DFT results

With r2SCAN, we obtain for a PdTe contact on N-terminated diamond(001) an interfacial energy of 4.61 J/m².

With r2SCAN, we obtain for TiCu on β-Ga2O3(100) an interfacial energy of -2.15 J/m².

With r2SCAN with HSE06 band edges, we obtain for a Cu contact on GaAs(001) (remark: this method failed a lab check: a barrier's change between two contacts on one III–V crystal; this method failed a lab check: a barrier's change between two nitrides or other such compounds on Si or Ge) an n-type Schottky barrier of 0.70 eV and a p-type Schottky barrier of 0.52 eV. Experimentally, Cu on GaAs has a Schottky barrier for electrons of 0.82 eV (300 K, vacuum cleaved, photoresponse) and a Schottky barrier for holes of 0.45 eV (p-type, I-V).

With r2SCAN+rVV10 with HSE06 band edges, we obtain for CuAlS$_2$(110) [I$\bar{4}$2d] grown on CuGaS$_2$(110) [I$\bar{4}$2d] a valence band offset E$_v$(film) − E$_v$(substrate) of -0.30 eV.

With dielectric-dependent PBE0, we obtain for amorphous Ti0.8P0.2O2.1 on Ge (remark: a learned potential made the glass; this method failed its lab check) a calculated electronic band gap of the insulating layer of 5.349 eV.

With r2SCAN+rVV10 with dielectric-dependent hybrid r2SCAN band edges, we obtain for CdSe(100) [F$\bar{4}$3m] grown on CdSnAs$_2$(100) [I$\bar{4}$2d], lattice match 3 (remark: not checked against measurements) a valence band offset E$_v$(film) − E$_v$(substrate) of -1.39 eV and a conduction band offset E$_c$(film) − E$_c$(substrate) of 0.18 eV.

Calculations on ZrOS(110) [P2$_1$3] grown on Ca$_3$WO$_6$(10$\bar{1}$) [P2$_1$/c] with r2SCAN+rVV10 with HSE06 band edges yield a valence band offset E$_v$(film) − E$_v$(substrate) of 1.95 eV and a conduction band offset E$_c$(film) − E$_c$(substrate) of 0.81 eV.

Calculations on P42/nmc HfO2(101) on C2221 Y3TaO7(110) with r2SCAN+rVV10 with HSE06 band edges yield a valence band offset E$_v$(film) − E$_v$(substrate) of -0.33 eV and a conduction band offset E$_c$(film) − E$_c$(substrate) of 0.91 eV.

Calculations on Cu2WS4 on HfSe3 with r2SCAN+rVV10 yield an E$_{bind}$ of 13.31 meV/Å², an interlayer separation of 3.369 Å and an interlayer dipole step of 0.038 eV.

With r2SCAN+rVV10, we obtain for TaN(100) [Fm$\bar{3}$m] grown on ZrRh$_3$(100) [Pm$\bar{3}$m] a work of separation per unit area of 3.83 J/m², a minimum atom–atom distance between film and substrate of 2.31 Å and a contact potential difference (CPD) of -1.68 eV.

With a dielectric-dependent hybrid+SOC, we obtain for the PbHfO$_3$/PbZr$_x$Ti$_{1-x}$O$_3$ (x = 0.25) interface (substrate: KNbO$_3$(001)) a valence band offset E$_v$(first layer) − E$_v$(second layer) of -0.177 eV, a calculated bandgap of the first layer of 3.058 eV and a calculated bandgap of the second layer of 2.476 eV.

With r2SCAN with HSE06 band edges, we obtain for an YGa$_2$ contact on c-BN(001) (remark: this method failed its lab check) an n-type Schottky barrier of 2.75 eV and a p-type Schottky barrier of 3.04 eV.

Calculations on I4/mcm CuAl2(110) on P42/mnm NiF2(101) with r2SCAN+rVV10 yield a minimum atom–atom distance between film and substrate of 1.83 Å and a dipole potential step across the interface of -0.82 eV.

Calculations on a TaRh$_3$ contact on AlN(000$\bar{1}$) with r2SCAN yield an interfacial energy of 2.39 J/m².

With r2SCAN, we obtain for Al3Ir on amorphous SiO2 (remark: a learned potential made the glass) an effective work function of the metal on the dielectric of 3.890 eV, an electrode work function (WF) after interface cleavage of 4.110 eV and a rigid work of separation of 0.915 J/m².

With HSE06, we obtain for Mg replacing Ge or Si at the interface between Si$_{0.5}$Ge$_{0.5}$ and the Si(001) substrate (areal density 1.69 × 10¹⁴ cm⁻²) (remark: the alloy is an ordered stand-in) an E(Si site, interior of Si) − E(main interface site) of 0.53 eV, a relative energy (Ge site in the 2nd atomic layer of Si$_{0.5}$Ge$_{0.5}$ vs. main interface site) of 0.13 eV, a relative energy (Si site in the 2nd atomic layer of Si$_{0.5}$Ge$_{0.5}$ vs. main interface site) of 0.00 eV and a dopant energy on the Si sublattice deep inside Si$_{0.5}$Ge$_{0.5}$, relative to the primary interface site of -0.06 eV.

Calculations on MgO(100) [Fm$\bar{3}$m] grown on Nb(100) [Im$\bar{3}$m] with r2SCAN+rVV10 (remark: this method missed its lab check) yield an out-of-plane high-frequency dielectric constant of the film of 3.02.

Calculations on ZrW2 on AlN(000-1) with r2SCAN with HSE06 band edges (remark: this method failed its lab check) yield an n-type Schottky barrier of 1.23 eV and a p-type Schottky barrier of 4.37 eV.

Calculations on PrSF(001) [P4/nmm] grown on Ba$_4$Sb$_2$O(001) [I4/mmm] with r2SCAN+rVV10 with HSE06 band edges (remark: 4f levels left out) yield a valence band offset E$_v$(film) − E$_v$(substrate) of -2.88 eV and a conduction band offset E$_c$(film) − E$_c$(substrate) of -1.76 eV.

With r2SCAN+rVV10, we obtain for Co$_2$Si(001) [Pnma] grown on TiS$_3$(001) [P2$_1$/m] (remark: this method failed a lab check: work of separation) a work of separation per unit area of 1.85 J/m².

With r2SCAN+rVV10, we obtain for Ga$_2$Te$_5$(100) [I4/m] grown on InSe(0001) [P$\bar{6}$m2] a work of separation per unit area of 0.18 J/m², a minimum atom–atom distance between film and substrate of 3.66 Å and a dipole potential step across the interface of -0.07 eV.

With r2SCAN+rVV10 with HSE06 band edges, we obtain for the interface between Ru(0001) and MoO$_3$(100) an n-type Schottky barrier of 0.40 eV.

With r2SCAN+rVV10, we obtain for AgScSe$_2$(10$\bar{1}$0) [P$\bar{3}$m1] grown on SrIn$_2$O$_4$(100) [Pnma] a work of separation per unit area of 1.07 J/m², a minimum atom–atom distance between film and substrate of 1.85 Å and a dipole potential step across the interface of 3.02 eV.

Calculations on Fd-3m YPt2(100) on Pm-3m LaPd3(100) with r2SCAN+rVV10 yield a work of separation per unit area of 3.40 J/m², a minimum atom–atom distance between film and substrate of 2.60 Å and a contact potential difference (CPD) of -1.41 eV.

Calculations on a MgAg contact on α-Ga$_2$O$_3$(0001) with r2SCAN with HSE06 band edges (remark: this method failed its lab check) yield an n-type Schottky barrier of -0.01 eV and a p-type Schottky barrier of 4.64 eV.

With r2SCAN+rVV10 with HSE06 band edges, we obtain for Pmmn CuTe(001) on Cmc21 Gd3GaO6(110) (remark: this method failed a lab check: a barrier's change between two metals on one substrate; 4f levels left out) an n-type Schottky barrier of 3.62 eV and a p-type Schottky barrier of 1.70 eV.

Calculations on the InAs$_{1-x}$P$_x$ (x = 0.375)/CdS$_{1-x}$Se$_x$ (x = 0.3125) interface (substrate: CdS$_{0.6875}$Se$_{0.3125}$(110)) with HSE06+SOC yield a valence band offset E$_v$(first layer) − E$_v$(second layer) of 1.061 eV, a calculated bandgap of the first layer of 0.711 eV and a calculated bandgap of the second layer of 1.804 eV.

Calculations on a film of tetragonal Cu2ZnGeS4(110) on hexagonal LiO(11-20) with r2SCAN+rVV10 with HSE06 band edges yield a valence band offset E$_v$(film) − E$_v$(substrate) of 0.78 eV and a conduction band offset E$_c$(film) − E$_c$(substrate) of -1.92 eV.

With r2SCAN, we obtain for crystalline Zr$_3$ScN$_4$/amorphous Al$_2$O$_3$ (remark: a learned potential made the glass; this method failed its lab check) an effective work function of the metal on the dielectric of 3.093 eV.

Calculations on a NiSi$_2$ contact on Si(110), with P segregation with r2SCAN yield an interfacial energy of 0.77 J/m².

Calculations on LaSe(100) [Fm$\bar{3}$m] grown on TlCl(100) [Pm$\bar{3}$m] with r2SCAN+rVV10 (remark: this method failed a lab check: work of separation) yield a work of separation per unit area of 0.68 J/m².

With r2SCAN+rVV10, we obtain for Mo$_3$Ga(100) [Pm$\bar{3}$n] grown on CaGe$_2$O$_5$(100) [P$\bar{1}$] a minimum atom–atom distance between film and substrate of 2.04 Å and a dipole potential step across the interface of -2.35 eV.